InCuZr in #216 was studied in MACE-MPA-0 (machine-learned potential), where its lowest zone-center optical phonon frequency (negative if imaginary) equals 129.9 cm-1.
Within DFT-PBEsol, RbCuSeTe2 in C2/c (on the lattice of RbAuSeTe2) is found to have a lowest zone-center optical phonon frequency (negative if imaginary) of 15.88 cm-1.
Within r2SCAN+D3(BJ), InAg2BS4 in #82 (+1% biaxial strain parallel to (001)) is found to have a lowest zone-center optical phonon frequency (negative if imaginary) of 23.54 cm-1, a mean high-frequency relative permittivity of 6.813 and a polarization-averaged long-wavelength refractive index of 2.610.
Pb3Sb2S4Te2 in #166 was studied in r2SCAN+rVV10, where its lowest zone-center optical phonon frequency (negative if imaginary) equals 21.67 cm-1.
Within DFT-r2SCAN, CoPt2Ni2 in I4mm is found to have a lowest zone-center optical phonon frequency (negative if imaginary) of 54.53 cm-1.
spinel In2CdO4 in #227 was studied in DFT-HSE06, where its lowest zone-center optical phonon frequency (negative if imaginary) equals 90.11 cm-1.
Within optB88-vdW, PbSrCl4 in #123 is found to have a lowest zone-center optical phonon frequency (negative if imaginary) of 45.57 cm-1.
SnIn2F4 in #139 was studied in rVV10, where its lowest zone-center optical phonon frequency (negative if imaginary) equals 42.33 cm-1.
Within DFT-r2SCAN, In2SbAs in #156 is found to have a lowest zone-center optical phonon frequency (negative if imaginary) of 35.65 cm-1, a Tr(κ_L)/3 at room temperature of 11.72 W/mK, a lattice thermal conductivity perpendicular to the c axis at room temperature of 12.16 W/mK, a κ_L,c(300 K) of 10.83 W/mK and a mean κ_lat of the monoisotopic crystal at room temperature of 11.76 W/mK.
Within DFT (LDA), PbTe in #194 (remark: doubtful: the smearing may have much effect on the result) is found to have a lowest zone-center optical phonon frequency (negative if imaginary) of 44.35 cm-1.
Within DFT-PBEsol, Mg2K2PSb in #99 is found to have a lowest zone-center optical phonon frequency (negative if imaginary) of 86.17 cm-1.
MoPt2-type Pt2V (-0.75% biaxial strain parallel to (010)) was studied in DFT-PBEsol, where its lowest zone-center optical phonon frequency (negative if imaginary) equals 110.8 cm-1.
Within EAM (force field), Pt3Ag2Cu in P-3m1 is found to have a lowest zone-center optical phonon frequency (negative if imaginary) of 34.32 cm-1.
InCuNi in #38 was studied in DFT-PBEsol, where its lowest zone-center optical phonon frequency (negative if imaginary) equals 41.53 cm-1.
Within DFT-PBEsol, AgSbS in Pnma is found to have a lowest zone-center optical phonon frequency (negative if imaginary) of 17.16 cm-1.
PNO in I212121 was studied in DFT-r2SCAN, where its lowest zone-center optical phonon frequency (negative if imaginary) equals 229.1 cm-1, its mean high-frequency relative permittivity equals 3.042 and its polarization-averaged long-wavelength refractive index equals 1.744.
NiPd2V in #123 (in the VPd2Au lattice) was studied in SevenNet-l3i5 (machine-learned potential), where its lowest zone-center optical phonon frequency (negative if imaginary) equals 53.51 cm-1.
Within DFT-PBEsol, Sn2AsTe in R-3m is found to have a lowest zone-center optical phonon frequency (negative if imaginary) of 59.45 cm-1.
Within DFT-PBEsol, Cd3MgTe4 in #156 (uniaxially strained by -1% along [1-100]) is found to have a lowest zone-center optical phonon frequency (negative if imaginary) of 22.95 cm-1.
Within DFT-HSE06, ZnS in #160 is found to have a lowest zone-center optical phonon frequency (negative if imaginary) of 57.76 cm-1.
Within r2SCAN+D3(BJ), Ag2TeBr6 in #148 is found to have a lowest zone-center optical phonon frequency (negative if imaginary) of 20.68 cm-1.
LaFBr2 in P63/mmc (-0.75% uniaxial strain along [11-20]) was studied in HSE06+D3, where its lowest zone-center optical phonon frequency (negative if imaginary) equals 12.24 cm-1.
Within PET-OMat-S+D3(BJ) (machine-learned potential), InAl7As5Bi3 in #160 (in the InAl7As5Sb3 lattice) is found to have a lowest zone-center optical phonon frequency (negative if imaginary) of 19.13 cm-1.
RhIr2Mg3 in P4/mmm (on the lattice of RhNi2Mg3) was studied in DFT-HSE06, where its lowest zone-center optical phonon frequency (negative if imaginary) equals 97.64 cm-1.